Simulation summary

- B1 LiCl, lithium-site lead (PbLi), 1 in 16: PBEsol total spin moment m_s of the cell 1 Bohr magnetons, largest local magnetic moment (spin contribution) 0.227 Bohr magnetons
- ordered AlP₀.₅As₀.₅ [R3m], neutral phosphorus self-interstitial (Pᵢ), under -1% of biaxial strain in the (0001) plane ({111} on the underlying cubic axes), 28-atom cell: rSCAN total spin moment m_s of the cell 1 Bohr magnetons, largest local magnetic moment (spin contribution) 0.130 Bohr magnetons
- BiKTe₂ [R3̄m], tellurium-site phosphorus (PTe), under -0.8% of biaxial strain in the (0001) plane, 1 in 14: HSE06 (remark: doubtful) total spin moment m_s of the cell 1 Bohr magnetons
- Zn₂Sn₃MgO₆ [Pm], neutral missing oxygen atom (VO) (next to 3 Sn and 1 Zn), 24-atom cell: r2SCAN0 (remark: doubtful) total spin moment m_s of the cell 0.500 Bohr magnetons, largest local magnetic moment (spin contribution) 0.101 Bohr magnetons
- BiNa₃O₄ [P2/c], bismuth-site tin (SnBi), 1 in 4: r2SCAN+rVV10 total spin moment m_s of the cell 1 Bohr magnetons, largest local magnetic moment (spin contribution) 0.408 Bohr magnetons
- MnSiO₄ [Cmmm], manganese-site iron (FeMn), 1 in 6: PBE total spin moment m_s of the cell 1 Bohr magnetons, largest local magnetic moment (spin contribution) 2.597 Bohr magnetons
- Cd2HgSTe2 [P3m1], As substituting for Te (next to 1 Cd and 3 Hg), 1 in 8: r2SCAN (remark: doubtful: the moment doesn't fit the electron count, so bands are partly filled on this k-mesh) total spin moment m_s of the cell 0.555 Bohr magnetons, largest local magnetic moment (spin contribution) 0.077 Bohr magnetons
- CoNi3O4 [Cmmm], Ga substituting for Co, 1 in 4: HSE03 total spin moment m_s of the cell 32.07 Bohr magnetons, largest local magnetic moment (spin contribution) 2.619 Bohr magnetons